First-principles data

LDA on r2SCAN+rVV10 geometries gives a t-Hf0.5Zr0.5O2 (001) slab in vacuum (P42/nmc, 8 cation layers) (indexed on a 3.6 × 3.6 × 5.2 Å cell, Hf and Zr in alternate planes, with 2 H2O taken up on each face per 26 Å² cell) (remark: not checked against measurements; it may have no barrier to the lower form; only metastable) an excess energy over the bulk monoclinic (P21/c) polymorph and free H2O molecules at 0 K of -15.5 meV per cation.